{"compound": "non-crystalline Ga-Zn oxide of metal composition Ga:Zn = 1:1", "system": "Ga atom (neighbours O at 1.84, 1.84, 1.85 and 1.85 Å; nearest metal Zn at 2.89 Å; 4.41 Å from the defect) at an O vacancy holding one H (charge 0; as H on metal; the missing O was bonded to 1 Ga and 3 Zn; nearest metals Zn at 1.7 Å, Zn at 2.0 Å, Ga at 2.2 Å, Zn at 2.7 Å and Zn at 3.0 Å)", "method": "HSE06 on r²SCAN geometries", "remark": "not checked against measurements; a learned potential made the glass; it may ionize in a larger cell; this method's Ga and In couplings were 30 to 70% too small in two measured radicals; the isotropic part lacks core polarization; this form is never the stable one in HSE06", "isotropic component of the ⁶⁹Ga hyperfine coupling tensor [MHz]": 63.9, "principal value of A(⁶⁹Ga) with the smallest magnitude [MHz]": 61.8, "intermediate-magnitude principal value of the ⁶⁹Ga hyperfine tensor [MHz]": 62.4, "gallium-69 principal hyperfine parameter A of largest magnitude [MHz]": 67.6}